Crystal	Space group	Case	Theory	Energy relative to the unstrained cell [meV/atom]	Uniaxial stress, positive in tension [GPa]
W4S7Te	P3m1	+3% uniaxial strain along [11-20], other dimensions held	PBE+D3(BJ)	11.07	6.393